| Crystal | Space group | Case | Theory | Cell volume per atom [Å³ per atom] |
|---|---|---|---|---|
| monoclinic GeSi3O8 | C2, No. 5 | under biaxial strain of -2.25% in the (001) plane | rigid-ion Morse (force field) | 13.7 |